crystal  space group  system  method  E_surf [J m⁻²]
monoclinic Ir2Al9 (111) surface  P2_1/c, No. 14  Al termination above Al and 2 Al  DFT-r2SCAN  1.31
SrOsO3  Pnma  (001) surface, ending in 2 O over O  DFT-r2SCAN  1.25